Calculated properties

r2SCAN+rVV10 gives WOCl4/Mo(110), clean surface (coverage 0.89 per nm², reacted: split into WOCl3 (on Mo) and Cl (on Mo), 1 W-Cl bond opened) (remark: this method missed its lab check; other products may be lower) a reactive chemisorption energy, gas-phase reference (negative = exothermic) of -6.54 eV.
a mean-field microkinetic model on rev-vdW-DF2 (worse than guessing on published processes) predicts that Rh-on-Rh(211) thermal ALD (Rh(hfac)(CO)2 → B2H6) (doses: 10 Pa for 2 s then 100 Pa for 10 s, with 5 s purges, hfac: hexafluoroacetylacetonate) (remark: this model missed its lab check; every site acts as a step edge in the model; the precursor already loosens a ligand as it lands; the model has no sink for the precursor's carbon, so any that stays limits growth; saturation is unsure, as dense layers rebuild the surface; no growth of Rh, with solid B favoured; that may be false, as this functional puts deposition too far uphill; not yet steady) has a net GPC (Rh, 100 °C) of 0.00 atoms/nm².
HISS gives a palladium atom occupying a magnesium lattice site in periclase (magnesia) (total magnetic moment 1 μB for q = +1 and 2 μB for q = 0) (remark: this method missed its lab check) a (0/+) charge transition level above the VBM of 2.61 eV and a (0/+) charge transition level below the CBM of 5.20 eV.
HSE06 on r2SCAN geometries gives an O atom (bonded to 2 In and 2 Zn; 3.66 Å from the defect) at an O vacancy (charge 0; the missing O was bonded to 2 In and 2 Zn; nearest metals Zn at 1.8 Å, In at 1.9 Å, Zn at 2.1 Å, In at 2.4 Å and Ga at 3.4 Å) in amorphous In-Ga-Zn oxide (In:Ga:Zn = 4:2:3) (remark: such values missed their lab check; a learned potential made the glass) a ¹⁷O QCC (C_Q) of 1.71 MHz.
HSE06 hybrid DFT gives a nitrogen atom occupying an oxygen lattice site adjacent to lithium at an interstitial site in alpha-quartz silicon dioxide (charge +1, spin 1/2, about C1 symmetry, nucleus: Si with 3 O at 1.59 to 1.64 Å, 1 N at 1.72 Å and 1 Li at 2.58 Å, 1.72 Å from the atom with the most spin) (remark: the isotropic part lacks core polarization) a weakest principal silicon-29 hyperfine coupling of 34.3 MHz, a ²⁹Si hyperfine parameter A2 (principal values ordered by magnitude) of 35.6 MHz and a ²⁹Si principal hyperfine coupling constant of largest magnitude of 36.8 MHz.
HSE06 on r2SCAN+rVV10 geometries predicts that an unsupported 3-cation-layer HfO2 (011) slab cleaved from the centrosymmetric orthorhombic Pbcn phase (indices defined for lattice constants 4.9, 5.7, 5.2 Å, nothing adsorbed) (remark: not checked against measurements; it may have no barrier to the lower form; only metastable) has a surface formation energy (mean of both faces) of 1.84 J/m^2, an energy difference E − Em (m: bulk monoclinic P21/c phase) of 1514.5 meV per cation and an absolute electrostatic potential energy difference between the vacuum regions on either side of the slab of 0.15 eV.
RPBE//rev-vdW-DF2 gives CH3CHCH2* dissociation into CH3CHCH* + H* on ScSi(010) (Sc/Si termination, c < a < b setting) a reaction barrier measured from the adsorbed reactant of 0.75 eV and an ETS relative to the gas-phase reactant of 0.72 eV.
harmonic transition-state theory on optB88-vdW//rev-vdW-DF2 predicts that the reaction SiH2Cl2* → SiH2Cl* + Cl* on Si-terminated NbSi2(10-12) precovered with 13.7 Si per nm² (1.53 nm² cell) (remark: the same calculation in rev-vdW-DF2 missed its lab check on clean surfaces' barriers; the layer has a lower arrangement that the search missed) has a log10 of the forward rate coefficient in s⁻¹ at 200 °C of 4.9, a log10 of the forward rate coefficient in s⁻¹ at 300 °C of 6.1, a log10 of the forward rate coefficient in s⁻¹ at 400 °C of 7.0 and a log10 of the reactive sticking coefficient at 300 °C of -5.1.
transition-state theory on PBE0-D3(BJ) predicts that the gas-phase reaction Co(Me-amd)3 + H2O → Co(OH)(Me-amd)2 + HMe-amd (Me-amd: N,N'-dimethylacetamidinato) (remark: not checked against measurements; the saddle lies below the separated products; the products need a change of spin; the barrier from the reactants' complex may be much higher) has a log10 of the effective first-order rate constant in s⁻¹ for 100 Pa of coreactant at 200 °C of -2.5, a log10 of the effective first-order rate constant in s⁻¹ for 100 Pa of coreactant at 300 °C of -1.5 and a log10 of the effective first-order rate constant in s⁻¹ for 100 Pa of coreactant at 400 °C of -0.8.
ωB97M-V without VV10//ωB97X-D3(BJ) predicts that gaseous BH(iPr)2 (name: diisopropylborane) has a μ of 0.62 D.
rev-vdW-DF2//r2SCAN+rVV10 predicts that the reaction NH3(g) + Cl* → NH2* + HCl(g) (exchange with a surface group; the molecule's H atom bonds to the surface group's Cl atom, and the rest of the molecule stays on the surface) at a surface Ga atom on (11-20) face of GaN, otherwise bare (H on an adjacent N atom, 1.14 nm² surface cell) (remark: not checked against measurements) has an energy change on reactant adsorption (adsorbed minus separated) of -1.82 eV and a reaction energy after byproduct desorption, relative to the separated reactants of 0.84 eV.
HSE06 hybrid DFT gives near-interfacial V_O in an amorphous ZrO2/Al2O3 bilayer, both layers amorphous (z = 4.1 Å into a-Al2O3 (z = 0 at interface 1), bonding neighbors: 3 Al) (remark: one site in one model) a net magnetic moment (spin only) in charge state 0 of 0.00 Bohr magnetons and a shortest Al-Al distance across the vacancy in charge state 0 of 2.49 Å.
LAK on r2SCAN+rVV10 geometries predicts that 2H-WS2 (P63/mmc) with I on 6.25% of the S sites (2.3×10²¹ cm⁻³) (bulk layered crystal, periodic array of neutral dopants, at the undoped r2SCAN+rVV10 lattice, no spin-orbit coupling) (remark: not checked against measurements) has a dopant-induced VB edge shift (host-core reference) of -0.019 eV, a Bloch character retained by the valence band edge of 94 %, an I character at the top of the valence band of 0.5 %, a ΔE_CBM (doped minus undoped, host cores aligned) of -0.261 eV, a CBM spectral weight of 83 % and a proportion of the CBM wavefunction residing on I of 6.0 %.
r2SCAN meta-GGA gives a magnesium atom occupying an indium lattice site adjacent to hydrogen at an interstitial site in cubic indium(III) phosphide [#216] (charge 0, C3v symmetry, local vibrational mode: the 7th highest of 8, in a phonon gap) (remark: its lab check passed, but had no case like this; the cell may be too small) a ²⁴Mg → ²⁶Mg isotope shift of the harmonic frequency (defect Mg atom substituted) of -1.2 cm^-1.
r2SCAN+rVV10 + harmonic transition-state theory on rescaled rev-vdW-DF2 geometries and vibrations gives inward diffusion of N at the Si-terminated MnP-type RhSi(011) surface (axes b < a < c, the most weakly bound atom of an adsorbed layer of 5.1 N atoms/nm² (4 per cell), with the others left on the surface, from its most stable site on the surface to that up to 2.15 Å deep) (remark: not checked against measurements; metastable, as a structure with another adatom moved lies lower; the saddle leads to a state with another adatom moved) a log₁₀(k/s⁻¹) at 200 °C of -5.4, a log₁₀(k/s⁻¹) at 300 °C of -2.2 and a log₁₀(k/s⁻¹) at 400 °C of 0.1.
B3LYP-D4/C-PCM gives the intermediate in the aqueous oxidation of the Ge-Ge bond of Ge(OGeH3)2(GeH3)-GeH3 (a cluster model of germanium under its native oxide) by peracetic acid (3 further explicit waters, etchant at 1 mol/L, multistep oxidation; at this point: adduct) a germanium–germanium separation along the bond to the leaving group of 2.450 Å.